With HSE06, we obtain for an interstitial Co atom (Co_i) in baddeleyite-type hafnium oxide (charge 0, spin 1/2, about C1 symmetry, nucleus: Hf with 7 O at 2.10 to 2.26 Å and 1 Co at 2.75 Å, 2.75 Å from the atom with the most spin) (remark: hardly checked against measurements for such a metal; the orbital term is left out, and may be large; the isotropic part lacks core polarization) a smallest-magnitude principal value of the ¹⁷⁷Hf hyperfine tensor of 1.13 MHz, a principal component of A(¹⁷⁷Hf) with the second-largest magnitude of -1.89 MHz and a largest-magnitude principal value of the ¹⁷⁷Hf hyperfine tensor of -14.0 MHz.
Calculations on the gas-phase dissociative ionization e⁻ + TiCpBr2 → TiBr2 + Cp⁺ + 2 e⁻ with PBE0-D3(BJ)//ωB97X-D3(BJ) (remark: not checked against measurements) yield a thermochemical threshold at 0 K of 12.23 eV.